InLuS₂ (P6₃/mmc) by DFT-LDA (remark: doubtful: it includes the strain energy of another functional's geometry) => heat of formation -1.44 eV per atom
Nb3VFe4Sb4 (P-43m) by r²SCAN+rVV10 (remark: doubtful: it includes the strain energy of another functional's geometry) => heat of formation -0.21 eV per atom